According to harmonic transition-state theory on RPBE//rev-vdW-DF2, the reaction CH3CH(CH3)OH* → CH3C(CH3)OH* + H* on Mo(110) precovered with 3.6 PF3 per nm² (1.12 nm² cell) (remark: any barrier to entering the layer is left out; may be too fast, as any rise to the separated fragments isn't counted) has a decadic logarithm of the reactive sticking coefficient at 300 °C in the absence of blocking by the layer of -14.6.
According to harmonic transition-state theory on r2SCAN+rVV10//rev-vdW-DF2, the reaction Ru(C6H6)(chd)* → Ru(chd)* + C6H6* on Ru(10-15) precovered with 5.9 O per nm² (1.69 nm² cell, chd: 1,3-cyclohexadiene) (remark: the same calculation in rev-vdW-DF2 missed its lab check on clean surfaces' barriers; the layer rearranges into a higher form than its reference, and a lower one may exist; the search may have missed a lower arrangement of the layer; may be too fast, as any rise to the separated fragments isn't counted) has a decadic logarithm of the reactive sticking coefficient at 300 °C in the absence of blocking by the layer of 0.0.
At the harmonic transition-state theory on RPBE//rev-vdW-DF2 level, the reaction Rh(MeCp)(chd)* → Rh(cyclo[CH2CHCHCHCHCH])(MeCp)* + H* on Rh(111) precovered with 10.2 H per nm² (1.57 nm² cell, chd: 1,3-cyclohexadiene) (remark: any barrier to entering the layer is left out; may be too fast, as any rise to the separated fragments isn't counted) shows a decadic logarithm of the reactive sticking coefficient at 300 °C in the absence of blocking by the layer of -15.3.
At the harmonic transition-state theory on RPBE//rev-vdW-DF2 level, the reaction Ir(EtCp)(cod)* → Ir(cyclo[CCH2CH2CHCHCH2CH2CH])(EtCp)* + H* on Ir(100) (cod: 1,5-cyclooctadiene) shows a log10 of the fraction of gas-phase collisions with the surface that lead to reaction at 300 °C of -13.1.